Compound & Space group & Method & Optical reflectivity R at 450 nm [%] & Optical reflectivity R at 550 nm [%] & Optical reflectivity R at 633 nm [%] & Optical reflectivity R at 650 nm [%] \\
\hline
monoclinic Y$_6$Bi$_3$Sb$_2$Se & C2/m & r2SCAN+rVV10 & 39 & 38 & 39 & 39 \\